First-principles data

r²SCAN+rVV10 gives AgMg2AlS4 (I-42m) an elongation of the equilibrium crystal shape of 1.08, a flatness of the equilibrium crystal shape of 1, an area fraction of the dominant facet family in the Wulff shape of 42 %, a Wulff-shape surface energy Σγ_hkl A_hkl/ΣA_hkl of 0.78 J/m^2, an E_form (5 nm NP) of -1.147 eV/atom and a sphericity of the Wulff shape of 0.94.
r²SCAN+rVV10 predicts that Sr2CuSn6 (Amm2) has an elongation of the equilibrium crystal shape of 1.08, a flatness of the equilibrium crystal shape of 1.032, an area fraction of the dominant facet family in the Wulff shape of 25 %, a Wulff-shape surface energy Σγ_hkl A_hkl/ΣA_hkl of 0.71 J/m^2, an E_form (5 nm NP) of -0.245 eV/atom and a sphericity of the Wulff shape of 0.94.
r²SCAN predicts that YIr2O6 (P-31m) has an elongation of the equilibrium crystal shape of 1, a flatness of the equilibrium crystal shape of 1.466, a Wulff-shape surface energy Σγ_hkl A_hkl/ΣA_hkl of 1.27 J/m^2, an E_form (5 nm NP) of -1.529 eV/atom and a sphericity of the Wulff shape of 0.92.
r²SCAN predicts that Nb3Co3C (Fd-3m) has an elongation of the equilibrium crystal shape of 1, a flatness of the equilibrium crystal shape of 1, a Wulff-shape surface energy Σγ_hkl A_hkl/ΣA_hkl of 2.57 J/m^2, an E_form (5 nm NP) of 0.008 eV/atom and a sphericity of the Wulff shape of 0.97.
r²SCAN+rVV10 gives SrAg (Pnma) an elongation of the equilibrium crystal shape of 1.04, a flatness of the equilibrium crystal shape of 1.083, an area fraction of the dominant facet family in the Wulff shape of 29 %, a Wulff-shape surface energy Σγ_hkl A_hkl/ΣA_hkl of 0.67 J/m^2, an E_form (5 nm NP) of -0.098 eV/atom and a sphericity of the Wulff shape of 0.93.
r²SCAN predicts that orthorhombic FeN2 (Pnnm) has an elongation of the equilibrium crystal shape of 1.34, a flatness of the equilibrium crystal shape of 1.17, an area fraction of the dominant facet family in the Wulff shape of 60 %, a Wulff-shape surface energy Σγ_hkl A_hkl/ΣA_hkl of 0.91 J/m^2, an E_form (5 nm NP) of 0.233 eV/atom and a sphericity of the Wulff shape of 0.79.
r²SCAN predicts that Nb5Re (Cmmm) has an elongation of the equilibrium crystal shape of 1, a flatness of the equilibrium crystal shape of 1.04, a Wulff-shape surface energy Σγ_hkl A_hkl/ΣA_hkl of 2.56 J/m^2, an E_form (5 nm NP) of 0.208 eV/atom and a sphericity of the Wulff shape of 0.95.
r²SCAN+rVV10 predicts that tetragonal Sc5Bi4Te (I4/m) has an elongation of the equilibrium crystal shape of 1, a flatness of the equilibrium crystal shape of 1, a Wulff-shape surface energy Σγ_hkl A_hkl/ΣA_hkl of 0.623 J/m^2, an E_form (5 nm NP) of -0.809 eV/atom and a sphericity of the Wulff shape of 0.81.